{"formula": "SnTiCa2O6", "sg": "Pmm2", "xc": "MACE-MPA-0 (machine-learned potential)", "remark": "doubtful: the cell is unstable against strain in DFT", "bulk elastic modulus [GPa]": 102}
{"formula": "VBO3", "sg": "R-3c", "case": "constrained to the AlBO3 lattice", "xc": "MACE-MPA-0 (machine-learned potential)", "bulk elastic modulus [GPa]": 341}
{"formula": "TiSF2", "sg": "P4/mmm", "xc": "AM05", "bulk elastic modulus [GPa]": 98}
{"formula": "MoNbV2O8", "sg": "Cmmm", "xc": "PET-OMat-S (machine-learned potential)", "remark": "doubtful: it relaxed to a cell whose proportions differ from the given one's by over 8%", "bulk elastic modulus [GPa]": 194}
{"formula": "Al6NbTi", "sg": "P4/mmm", "xc": "PET-MAD-S 1.6 (machine-learned potential)", "bulk elastic modulus [GPa]": 110}
{"formula": "YN", "sg": "Fm-3m", "case": "constrained to the ScN lattice", "xc": "GGA-PBE", "bulk elastic modulus [GPa]": 402}
{"formula": "Pt2NiCu", "sg": "P-6m2", "xc": "SevenNet-0 (machine-learned potential)", "bulk elastic modulus [GPa]": 238}
{"formula": "PdPt3SiGe3", "sg": "Pm", "xc": "MACE-MPA-0 (machine-learned potential)", "bulk elastic modulus [GPa]": 144}
{"formula": "CoCu", "sg": "R-3m", "xc": "WC", "bulk elastic modulus [GPa]": 203}
{"formula": "6H-GeC", "sg": "P63mc", "case": "starting from P63mc structure 1", "xc": "GFN1-xTB (tight binding)", "bulk elastic modulus [GPa]": 160}
{"formula": "galena (PbS)", "sg": "Fm-3m", "case": "initially in the B1 phase", "lab value": "bulk modulus = 59.3 GPa (galena)", "xc": "r2SCAN+rVV10", "bulk elastic modulus [GPa]": 61}
{"formula": "TiNbHf2O8", "sg": "P-42m", "xc": "CHGNet 0.3.0 (machine-learned potential)", "bulk elastic modulus [GPa]": 210}
{"formula": "4H diamond (C)", "sg": "P63/mmc", "lab value": "C (diamond, Fd-3m): bulk modulus = 420 GPa (single crystal)", "xc": "PET-OMat-S (machine-learned potential)", "bulk elastic modulus [GPa]": 424}
{"formula": "rock-salt ZnS", "lab value": "bulk modulus = 103.6 GPa (6-coordinate, high-pressure phase)", "xc": "GGA-PBEsol", "bulk elastic modulus [GPa]": 100}
{"formula": "Sc2InN3", "sg": "Immm", "xc": "PET-MAD-S 1.6+D3(BJ) (machine-learned potential)", "bulk elastic modulus [GPa]": 198}
{"formula": "CdS", "sg": "P63mc", "case": "constrained to the CdSe lattice", "lab value": "unstrained CdS (greenockite, P63mc): bulk modulus = 62.7 GPa (single crystal, 298 K, adiabatic)", "xc": "GGA-PBE", "bulk elastic modulus [GPa]": 27}
{"formula": "MgPbSSe", "sg": "P4/mmm", "xc": "SevenNet-l3i5 (machine-learned potential)", "bulk elastic modulus [GPa]": 58}
{"formula": "CoGaAl", "sg": "F-43m", "xc": "SevenNet-l3i5 (machine-learned potential)", "bulk elastic modulus [GPa]": 106}
{"formula": "BN", "sg": "F-43m", "lab value": "bulk modulus = 382 GPa (zincblende, angle-dispersive XRD)", "xc": "GFN1-xTB (tight binding)", "bulk elastic modulus [GPa]": 390}
{"formula": "Sn2Li7", "sg": "Cmmm", "xc": "r2SCAN+SOC", "bulk elastic modulus [GPa]": 29}
{"formula": "GeSi3O8", "sg": "P2/m", "xc": "PET-MAD-S 1.6+D3(BJ) (machine-learned potential)", "bulk elastic modulus [GPa]": 284}
{"formula": "PtW3", "sg": "Pm-3m", "xc": "DFT-LDA", "bulk elastic modulus [GPa]": 346}
{"formula": "rock-salt InN", "lab value": "bulk modulus = 170 GPa (rocksalt)", "xc": "GGA-PBE", "bulk elastic modulus [GPa]": 159}
{"formula": "Sc4In2AlN7", "sg": "R3m", "xc": "PET-OMat-S (machine-learned potential)", "bulk elastic modulus [GPa]": 189}